Calculated properties

At the EAM (force field) level, L12-ordered Au₃Cu (+1.5% isotropic strain within the (001) plane) shows a lowest Γ-point phonon frequency excluding acoustic modes (imaginary reported as negative) of 77.54 cm-1.
According to MACE-MPA-0 (machine-learned potential), MoIr2B4 (Immm) (remark: doubtful: it relaxed to a cell whose proportions differ from the given one's by over 8%) has a lowest Γ-point phonon frequency excluding acoustic modes (imaginary reported as negative) of -102.7 cm-1.
At the PBE level, ZrNF (zirconium nitride fluoride) (F4̄3m, cubic) shows a lowest Γ-point phonon frequency excluding acoustic modes (imaginary reported as negative) of 234.0 cm-1.
At the MACE-MPA-0 (machine-learned potential) level, SrGeCrNbO6 (F-43m) shows a lowest Γ-point phonon frequency excluding acoustic modes (imaginary reported as negative) of -208.8 cm-1.